First-principles data

mercury zinc sulfide (HgZnS2) (No. 156), (11-20)-oriented surface, t_film = 7.9 Å by HSE06@PBE → calculated band gap 2.51 eV